## RbNbB₆O₁₂ in R3̄c
HSE06 results
calculated band-gap energy: 5.72 eV

## Pt₂H in Cm
r2SCAN+rVV10 results
calculated band-gap energy: 0.00 eV

## AcSbTe in I4/mmm
r²SCAN results
calculated band-gap energy: 0.00 eV

## Sc3IF8 in P4/mmm
HSE06 results
calculated band-gap energy: 3.38 eV